Computed values

DFT-r2SCAN run on davemaoite (CaSiO3) (space group Pm-3m, #221), Co on the Ca site, 1 out of 7 (remark: doubtful: the cell's symmetry or starting geometry may have kept it from a lower structure) finished: average nearest-neighbor distance at the 12-coordinate dopant site = 2.501 Å, lattice volume change on a per-atom basis = -0.848 %
DFT-r2SCAN run on Sc4CuC2Sb (space group P-6m2), Pb substituting for Sb, 1 in 4 (remark: doubtful: the cells may differ in a second way, such as a distortion that only some of them made, so their differences needn't come from the stated change) finished: average nearest-neighbor distance at the 12-coordinate dopant site = 3.261 Å
DFT-r2SCAN run on Ti2CuAl3 (space group P3m1, #156), Pb on the Al site (site 2 of 3), 16.7% Pb doping finished: average nearest-neighbor distance at the 12-coordinate dopant site = 3.172 Å, lattice volume change on a per-atom basis = 9.298 %
DFT-r2SCAN run on Co5Pt2Pd (space group I4/mmm), Au substituting for Co (next to 6 Co, 2 Pd and 4 Pt), 1 in 20 finished: average nearest-neighbor distance at the 12-coordinate dopant site = 2.720 Å
DFT-r2SCAN run on 4H-Ag, substitutional W atom (site 1 of 2), 1 out of 36 finished: average nearest-neighbor distance at the 12-coordinate dopant site = 2.871 Å, lattice volume change on a per-atom basis = -0.233 %
DFT-PBEsol run on InSn (space group Pmmn), Zn substituting for In, 6.25% Zn finished: average nearest-neighbor distance at the 12-coordinate dopant site = 3.244 Å, lattice volume change on a per-atom basis = -1.115 %
DFT-r2SCAN run on Ba5Hf4S13 (space group I4/mmm, #139), Ca on the Ba site (site 2 of 3), 1 out of 10 (remark: doubtful: the result may have an error that comes from the set-up or the analysis) finished: average nearest-neighbor distance at the 12-coordinate dopant site = 3.481 Å
DFT-r2SCAN run on Au5Cu3 (space group P4/mmm), Ag substituting for Cu (site 1 of 2), 8.33% Ag finished: average nearest-neighbor distance at the 12-coordinate dopant site = 2.819 Å, lattice volume change on a per-atom basis = 1.219 %
DFT-r2SCAN run on hcp Fe, substitutional Pt atom, 1 out of 36 (remark: doubtful: the cells may be in different spin or electronic states, so their differences needn't come from the stated change) finished: average nearest-neighbor distance at the 12-coordinate dopant site = 2.633 Å
DFT-r2SCAN run on WRh3 (space group P63/mmc, #194), Sr on the Rh site, 16.7% Sr doping finished: average nearest-neighbor distance at the 12-coordinate dopant site = 2.992 Å, lattice volume change on a per-atom basis = 17.13 %
r2SCAN+D3(BJ) run on HgAlSCl (space group P3m1), Ag substituting for Hg, 1 in 9 (remark: doubtful: a label or description may not fit the structure that was computed) finished: average nearest-neighbor distance at the 12-coordinate dopant site = 3.642 Å
DFT-HSE06 run on LaBiAl2O6 (space group Imm2, #44), Si on the Bi site, 1 out of 4 (remark: doubtful: the result may have an error that comes from the set-up or the analysis) finished: average nearest-neighbor distance at the 12-coordinate dopant site = 2.571 Å
DFT-r2SCAN run on BaTiO3 (space group C2221), Mg substituting for Ba (site 1 of 2), 1 in 6 (remark: doubtful: the result may have an error that comes from the set-up or the analysis) finished: average nearest-neighbor distance at the 12-coordinate dopant site = 2.702 Å
DFT-PBEsol run on Ba3Zr2TiO9 (space group P-3m1, #164), Gd on the Ba site (site 2 of 2), 1 out of 9 (remark: doubtful: a label or description may not fit the structure that was computed) finished: average nearest-neighbor distance at the 12-coordinate dopant site = 2.837 Å
DFT-r2SCAN run on cubic Rb2PdI6, Ba on the Rb site, 1 out of 8 finished: average nearest-neighbor distance at the 12-coordinate dopant site = 3.895 Å, lattice volume change on a per-atom basis = -1.903 %
DFT-r2SCAN run on Sr4Mg3 (space group Cmmm), Cu substituting for Mg, 1 in 12 (remark: doubtful: the cells may differ in a second way, such as a distortion that only some of them made, so their differences needn't come from the stated change) finished: average nearest-neighbor distance at the 12-coordinate dopant site = 3.786 Å